An ordered monolayer of the phosphonic acid C11H25O3P (R-PO(OH)2 → RPO3H* + H*, R = undecyl, H* on a surface anion) on unmodified AlN (10-10) surface (2-molecule cell, 2.59 molecules/nm²) was studied in rev-vdW-DF2 (remark: this kind of calculation missed its lab check; protons moved, so the layer isn't quite the equation's product), where its monolayer height, measured from the uncoated surface's highest atom to the molecules' highest atom with H omitted equals 9.4 angstrom.
An ordered monolayer of the phosphonic acid C10H6F17O3P (R-PO(OH)2 → RPO3H* + H*, R = 1H,1H,2H,2H-perfluorodecyl, H* on a surface anion) on bare tetragonal SrTiO3(001), SrO-ended (1.65 molecules per nm², 1 per cell) was studied in rev-vdW-DF2 (remark: this kind of calculation missed its lab check; protons moved, so the layer isn't quite the equation's product), where its monolayer height, measured from the uncoated surface's highest atom to the molecules' highest atom with H omitted equals 8.7 angstrom.
An ordered monolayer of the carboxylic acid C7H5F9O2 (R-COOH → RCOO* + H*, R = 1H,1H,2H,2H-perfluorohexyl, H* on a surface anion) on bare (0001) surface of α-Al2O3 (2-molecule cell, 3.41 molecules/nm²) was studied in rev-vdW-DF2 (remark: this kind of calculation missed its lab check), where its monolayer height, measured from the uncoated surface's highest atom to the molecules' highest atom with H omitted equals 9.6 angstrom.
An ordered monolayer of the amine C4H11N (R-NH2 → RNH2*, R = butyl) on bare Rh(111) (5.36 molecules per nm², 1 per cell) was studied in rev-vdW-DF2 (remark: this kind of calculation missed its lab check), where its monolayer height, measured from the uncoated surface's highest atom to the molecules' highest atom with H omitted equals 7.1 angstrom.
Within rev-vdW-DF2, an ordered monolayer of the amine C12H27N (R-NH2 → RNH2*, R = dodecyl) on bare WC(0001), ending in W (1-molecule cell, 4.55 molecules/nm²) (remark: this kind of calculation missed its lab check) is found to have a monolayer height, measured from the uncoated surface's highest atom to the molecules' highest atom with H omitted of 14.7 angstrom.
An ordered monolayer of the phosphonic acid C11H23O3P (R-PO(OH)2 → RPO3H* + H*, R = undec-10-enyl, H* on a surface anion) on bare (001) surface of the monoclinic polymorph of HfO2 (2-molecule cell, 2.53 molecules/nm²) was studied in rev-vdW-DF2 (remark: this kind of calculation missed its lab check; protons moved, so the layer isn't quite the equation's product; includes a rearrangement of the surface), where its monolayer height, measured from the uncoated surface's highest atom to the molecules' highest atom with H omitted equals 8.4 angstrom.
An ordered monolayer of the aminosilane C11H19NSi (O-H* + R-SiMe2(NMe2) → O-SiMe2R* + HNMe2, R = benzyl) on (0001)-oriented alpha-quartz SiO2 substrate with 9.7 geminal surface hydroxyls per nm² (2-molecule cell, 2.44 molecules/nm²) was studied in rev-vdW-DF2 (remark: this kind of calculation missed its lab check), where its monolayer height, measured from the uncoated surface's highest atom to the molecules' highest atom with H omitted equals 5.9 angstrom.
An ordered monolayer of the alkyne C20H38 (R-C≡CH → RCC* + ½ H2, R = octadecyl) on clean Al(111) single-crystal surface (2-molecule cell, 4.15 molecules/nm²) was studied in rev-vdW-DF2 (remark: this kind of calculation missed its lab check), where its monolayer height, measured from the uncoated surface's highest atom to the molecules' highest atom with H omitted equals 19.5 angstrom.
An ordered monolayer of the phosphonic acid C6H7O3P (R-PO(OH)2 → RPO3H* + H*, R = phenyl, H* on a surface anion) on bare rutile SnO2(110) (1-molecule cell, 2.33 molecules/nm²) was studied in rev-vdW-DF2 (remark: this kind of calculation missed its lab check; sensitive to the slab's thickness; protons moved, so the layer isn't quite the equation's product), where its monolayer height, measured from the uncoated surface's highest atom to the molecules' highest atom with H omitted equals 5.4 angstrom.
Within rev-vdW-DF2, an ordered monolayer of the carboxylic acid C13H10O2 (R-COOH → RCOO* + ½ H2, R = biphenyl-4-yl) on clean Ni(111) single-crystal surface (2-molecule cell, 3.85 molecules/nm²) (remark: this kind of calculation missed its lab check) is found to have a monolayer height, measured from the uncoated surface's highest atom to the molecules' highest atom with H omitted of 10.1 angstrom.
Within rev-vdW-DF2, an ordered monolayer of the phosphonic acid C11H25O3P (R-PO(OH)2 → RPO3H* + ½ H2, R = undecyl) on clean Ag(111) single-crystal surface (2-molecule cell, 3.97 molecules/nm²) (remark: this kind of calculation missed its lab check) is found to have a monolayer height, measured from the uncoated surface's highest atom to the molecules' highest atom with H omitted of 13.4 angstrom.
Within rev-vdW-DF2, an ordered monolayer of the amine C6H7N (R-NH2 → RNH2*, R = phenyl) on clean Au(111) single-crystal surface (1-molecule cell, 3.43 molecules/nm²) (remark: this kind of calculation missed its lab check; without the herringbone reconstruction) is found to have a monolayer height, measured from the uncoated surface's highest atom to the molecules' highest atom with H omitted of 5.0 angstrom.
Within rev-vdW-DF2, an ordered monolayer of the alkene C10H20 (Ge-H* + R-CH=CH2 → Ge-CH2CH2R*, R = octyl) on H–Ge(111) (one H on each surface Ge) (1-molecule cell, 3.61 molecules/nm²) (remark: this kind of calculation missed its lab check) is found to have a monolayer height, measured from the uncoated surface's highest atom to the molecules' highest atom with H omitted of 9.2 angstrom.
An ordered monolayer of the carboxylic acid C12H25NO2 (R-COOH → RCOO* + H*, R = 11-aminoundecyl, H* on a surface anion) on bare Cu2O(111) (4.84 molecules per nm², 3 per cell) was studied in rev-vdW-DF2 (remark: this kind of calculation missed its lab check; a non-stoichiometric surface may be more stable; not every molecule is bonded to the surface; protons moved, so the layer isn't quite the equation's product; includes a rearrangement of the surface), where its monolayer height, measured from the uncoated surface's highest atom to the molecules' highest atom with H omitted equals 15.2 angstrom.
Within rev-vdW-DF2, an ordered monolayer of the phosphonic acid C4H11O3P (R-PO(OH)2 → RPO3H* + ½ H2, R = butyl) on bare θ-TaN(0001), ending in Ta (3.36 molecules per nm², 1 per cell) (remark: this kind of calculation missed its lab check; a packing that reacted further is lower, so the layer may not last) is found to have a monolayer height, measured from the uncoated surface's highest atom to the molecules' highest atom with H omitted of 5.1 angstrom.
An ordered monolayer of the alcohol C10H5F17O (R-OH → RO* + ½ H2, R = 1H,1H,2H,2H-perfluorodecyl) on bare Ta(110) (3.26 molecules per nm², 1 per cell) was studied in rev-vdW-DF2 (remark: this kind of calculation missed its lab check), where its monolayer height, measured from the uncoated surface's highest atom to the molecules' highest atom with H omitted equals 13.5 angstrom.